formula  method  remark  n(633 nm)
amorphous Zn0.71Ga0.29O1.15  r²SCAN with HSE06's shift  a learned potential made the glass  1.983
amorphous Zn58Ga32Si10 oxide  r²SCAN with HSE06's shift  a learned potential made the glass  1.883
amorphous BCNH (atomic ratio B:C:N:H = 27:23:19:31, density 2.721 g/cm³)  r²SCAN with HSE06's shift  a learned potential made the glass; this method failed a lab check: refractive index  2.457
amorphous Ga0.51In0.3Al0.11Sn0.08O1.54  r²SCAN with HSE06's shift  a learned potential made the glass  1.958
amorphous Si-N (41 at.% N, balance Si, density 2.619 g/cm³)  r²SCAN with HSE06's shift  a learned potential made the glass; this method failed a lab check: refractive index  2.906
amorphous indium zinc oxide (Zn/(In+Zn) = 0.1)  r²SCAN with HSE06's shift  a learned potential made the glass  2.132
amorphous Zn0.67In0.17W0.16O1.4  r²SCAN with HSE06's shift  a learned potential made the glass  2.051
amorphous Si51H49 at 1.983 g/cm³  r²SCAN with HSE06's shift  a learned potential made the glass; this method failed a lab check: refractive index  3.156
56.1SnO2·22.3Al2O3·21.6Ga2O3 glass  r²SCAN with HSE06's shift  a learned potential made the glass  1.891
63.8ZnO·17.2Ga2O3·13.5SnO2·5.5Al2O3 glass  r²SCAN with HSE06's shift  a learned potential made the glass  1.943
amorphous SiNH (atomic ratio Si:N:H = 46:26:28, density 2.117 g/cm³)  r²SCAN with HSE06's shift  a learned potential made the glass; this method failed a lab check: refractive index  2.590
amorphous Si74C15N11 at 2.215 g/cm³  r²SCAN with HSE06's shift  a learned potential made the glass; this method failed a lab check: refractive index  3.657
amorphous zinc gallium indium oxide (Ga/(Zn+Ga+In) = 0.15, In/(Zn+Ga+In) = 0.07)  r²SCAN with HSE06's shift  a learned potential made the glass  2.045
amorphous SiH (atomic ratio Si:H = 56:44, density 1.948 g/cm³)  r²SCAN with HSE06's shift  a learned potential made the glass; this method failed a lab check: refractive index  3.211
amorphous Si56C26H13N5 at 2.048 g/cm³  r²SCAN with HSE06's shift  a learned potential made the glass; this method failed a lab check: refractive index  2.918
amorphous InGaZnOx (In:Ga:Zn = 38:36:26)  r²SCAN with HSE06's shift  a learned potential made the glass  2.053